First-principles data

chlorine-passivated silicon (001) 2×1 surface at −3.0% strain parallel to the surface, reaction Ge (second layer) + Si (top layer) → Ge (top layer) + Si (second layer) (direct exchange between the top two layers; the two bonded atoms swap places directly, with no adatom or vacancy to help), cell cross-section 2.22 nm² parallel to the surface
functional: r2SCAN+rVV10
remark: not checked against measurements
energy of the products relative to the reactants: 0.35 eV